Computed values

diamond-cubic Ge (Fd-3m), B on Ge's site next to interstitial O, at the measured lattice, charge -1, C1 but nearly Cs symmetry, local vibrational mode: the highest of 5, shared by the defect's O and B
functional: r2SCAN
Δω_harm (¹¹B→¹⁰B at defect B): 26.6 1/cm
change in harmonic vibrational frequency upon ¹⁸O labeling of the ¹⁶O atom of the defect: -33.5 1/cm

ferroelectric orthorhombic HfO2, F_O–H_i complex, charge -2, at a 3-fold site of O, C1 symmetry, local vibrational mode: the highest of 3
functional: r2SCAN
Δω_harm (H→D at the defect): -498.4 1/cm
harmonic frequency ratio r = ω(H)/ω(D) for deuterium substitution of the defect's hydrogen: 1.404

molybdenite (MoS2) (P63/mmc, No. 194), O_S–H_i complex, 2H polytype, at the measured lattice, charge 0, Cs symmetry, local vibrational mode: the highest of 4, mainly a stretch of O-H
functional: r2SCAN
Δω_harm (H→D at the defect): -963.9 1/cm
harmonic frequency ratio r = ω(H)/ω(D) for deuterium substitution of the defect's hydrogen: 1.373
change in harmonic vibrational frequency upon ¹⁸O labeling of the ¹⁶O atom of the defect: -11.6 1/cm

4H-SiC, Si_C–Si_C complex, 4H polytype, charge 0, Cs symmetry, local vibrational mode: the 3rd highest of 5, in a phonon gap
functional: r2SCAN
remark: its lab check passed, but had no case like this
isotopic shift Δν in the harmonic approximation (³⁰Si relative to ²⁸Si at the Si atom of the defect): -10.7 1/cm

cubic GaAs, C_As–Ga_As complex, charge -1, Cs symmetry, local vibrational mode: the highest of 3
functional: r2SCAN
remark: the structure may be metastable in r2SCAN; a nearby empty level may soften the modes too much; may depend on the cell's size and k-points
harmonic isotope shift ν(¹³C) − ν(¹²C) for substitution of the defect C atom: -21.5 1/cm

zincite (ZnO), S_O–V_O complex, charge 0, Cs symmetry, local vibrational mode: the 3rd highest of 3, in a phonon gap
functional: r2SCAN
remark: its lab check passed, but had no case like this
harmonic frequency shift Δω for ³⁴S relative to ³²S at the defect's sulfur site: -6.9 1/cm

cuprite (Cu2O), N_O–V_O complex, charge 0, Cs but nearly C2v symmetry, local vibrational mode: the 3rd highest of 3
functional: r2SCAN
remark: its lab check passed, but had no case like this; a nearby empty level may soften the modes too much; may lie within the host's longitudinal optical band
change in harmonic vibrational frequency on ¹⁵N labelling of the ¹⁴N atom of the defect: -16.2 1/cm

wurtzite GaN (P63mc), B on Ga's site next to interstitial F, charge -1, C3v symmetry, local vibrational mode: the 6th highest of 7, 2-fold degenerate, in a phonon gap
functional: r2SCAN
remark: its lab check passed, but had no case like this
Δω_harm (¹¹B→¹⁰B at defect B): 3.9 1/cm

zinc-blende InP (F-43m, No. 216), Be_In–N_P complex, charge +2, Cs symmetry, local vibrational mode: the 2nd highest of 9 found about its light atoms
functional: r2SCAN
change in harmonic vibrational frequency on ¹⁵N labelling of the ¹⁴N atom of the defect: -7.6 1/cm

hexagonal La2O3 (P-3m1), Hf on La's site next to Si on La's site, charge +2, at a 4-fold site of O, C1 but nearly Cs symmetry, local vibrational mode: the 4th highest of 4 found about its light atoms
functional: r2SCAN
remark: its lab check passed, but had no case like this
isotopic shift Δν in the harmonic approximation (³⁰Si relative to ²⁸Si at the Si atom of the defect): -5.9 1/cm

rhombohedral LaAlO3 (R-3c), N on O's site next to a vacancy of Al, charge +1, C1 symmetry, local vibrational mode: the 2nd highest of 2, an asymmetric O-N-O stretch
functional: r2SCAN
remark: its lab check passed, but had no case like this
change in harmonic vibrational frequency on ¹⁵N labelling of the ¹⁴N atom of the defect: -15.8 1/cm
Δω_harm (¹⁶O → ¹⁸O at an O site 1.38 Å from the defect N): -12.7 1/cm

zinc-blende GaP, Mg_Ga–O_P complex, charge -1, Cs symmetry, local vibrational mode: the 2nd highest of 3
functional: r2SCAN
change in harmonic vibrational frequency upon ¹⁸O labeling of the ¹⁶O atom of the defect: -25.4 1/cm

wurtzite AlN, Hf_Al–H_i complex, charge 0, Cs symmetry, local vibrational mode: the 2nd highest of 3
functional: r2SCAN
Δω_harm (H→D at the defect): -410.7 1/cm
harmonic frequency ratio r = ω(H)/ω(D) for deuterium substitution of the defect's hydrogen: 1.383

MgO (Fm-3m), B on Mg's site next to Ga on Mg's site, charge +2, Cs symmetry, local vibrational mode: the 2nd highest of 4
functional: r2SCAN
remark: its lab check passed, but had no case like this
Δω_harm (¹¹B→¹⁰B at defect B): 41.5 1/cm
Δω_harm (¹⁶O → ¹⁸O at an O site 1.41 Å from the defect B): -8.6 1/cm

zinc-blende ZnS (F-43m), S on Zn's site, charge +2, Cs symmetry, local vibrational mode: the 3rd highest of 3 found about its light atoms, mostly of atoms other than the defect's S, in a phonon gap
functional: r2SCAN
remark: its lab check passed, but had no case like this; the structure may be metastable in r2SCAN; the ground state's spin is unsure; the defect has a further local mode, which wasn't calculated
harmonic frequency shift Δω for ³⁴S relative to ³²S at the defect's sulfur site: -0.4 1/cm
isotope shift of the harmonic wavenumber (³⁴S in place of ³²S at an S 1.98 Å from the defect's S): -2.5 cm-1

CaF2 (Fm-3m), O on F's site next to Y on Ca's site, charge 0, C3v symmetry, local vibrational mode: the highest of 2, mainly a stretch of Y-O
functional: r2SCAN
change in harmonic vibrational frequency upon ¹⁸O labeling of the ¹⁶O atom of the defect: -25.2 1/cm